First-principles data

formula, symmetry, case, functional, remark, result
Ba2ZrSnO6, P4/mmm, "neutral oxygen-site vacancy (V_O) (next to 2 Zr), 30-atom cell", AM05, "doubtful: the moment doesn't fit the electron count, so bands are partly filled on this k-mesh", total magnetization of the cell 0.634 Bohr magnetons; largest on-site spin moment 0.158 Bohr magnetons
ordered Mg0.75Zn0.25O, P4/mmm, "(110) face, 4.2 Å film", r²SCAN, -, IP 5.03 eV
ordered HgTe0.5Se0.5, P-4m2, -, GGA-PBE, doubtful, shear modulus (VRH average) 11.70 GPa; E_Hill 31.81 GPa; Poisson's ratio (Voigt–Reuss–Hill average) 0.360; longitudinal sound velocity v_l (polycrystalline) 2.672 km s⁻¹; polycrystalline shear wave velocity 1.250 km s⁻¹; Debye temperature from elastic wave velocities 129.7 K
HgZn2S3, P3m1, "sulfur-site selenium (Se_S) (site 5 of 6), 1 in 18", r²SCAN, -, ΔE_sub 0.22 eV
CsCl-type SiRu, Pm-3m, "neutral carbon at an interstitial site (C_i), 32-atom cell, Ru-rich", r²SCAN, -, formation energy E_f 3.94 eV
rutile-type silica, -, "silicon-site aluminum (Al_Si), 1 in 8", GGA-PBE, -, ΔE_sub 0.79 eV
BiSbSeTe2, R3m, "isolated sheet, 2 layers", PBE+D3(BJ), doubtful, IP 4.96 eV
InGaAl2P4, R3m, "aluminum-site lead (Pb_Al) (site 1 of 2), 1 in 8", r²SCAN, -, calculated maximum bandgap in the neighbourhood of the Fermi energy 0.499 eV; calculated ε(lowest unoccupied) − ε(highest occupied) 0.000 eV
tetragonal strontium tungstate, -, "(001) face, 8.9 Å film", PET-MAD-S 1.6 (machine-learned potential), -, specific surface energy 0.54 J/m²
In4Sb3P, P-43m, -, GGA-PBE, -, ρ 5.254 g/cm3; average nearest-neighbor distance 2.728 Å; a 6.466 Å; Sb–neighbour distance averaged over the 4 closest atoms 2.852 Å; P–neighbour distance averaged over the 4 closest atoms 2.653 Å
Co6Pd, C2/m, "(100) face, 7.8 Å film", GGA-PBEsol, -, specific surface energy 2.96 J/m²
titanium, -, "(10-10) slab, about 13 Å thick, with Nb for the outermost Ti", LDA, -, average nearest-neighbor distance 2.664 Å; separation of the outermost nuclei along the surface normal 11.32 Å; nearest-neighbor distance between a substituted site and the rest of the film 2.802 Å